formula  method  remark  formation energy when neutral (from black P and bcc Mo) [eV]
P on Mo's site in free-standing monolayer 2H-MoS2  HSE06 hybrid DFT  not checked against measurements  5.62